First-principles data

Y2Si2O7 with an amorphous structure, reaction Si-O + HF → Si-F + H-O of one molecule with one Si-O bond, at one 1.65 Å bond picked for a low product, with the attacked Si bonded to 4 O, and the leaving O to 1 Si and 2 Y at angles of 92° and 122° to the bond by r²SCAN+rVV10 (remark: a learned potential made the glass; other bonds change too; the molecule falls apart with no barrier) -> zero-point vibrational energy correction to the reaction energy (isolated molecule and bare glass as reactants) 0.11 eV
IGZO (#10), (Li_{Zn} + Li_{Zn}) complex, Ga and Zn ordered in rows, charge -1, spin 1/2, about Cs symmetry, nucleus: Ga with 5 O at 1.88 to 2.12 Å, 1.89 Å from the atom with the most spin by PBEsol on HSE06 geometries (remark: the isotropic part lacks core polarization) -> Fermi contact term for ⁶⁹Ga -97.1 MHz, b(⁶⁹Ga) (axial hf term, A∥ = a + 2b) -0.80 MHz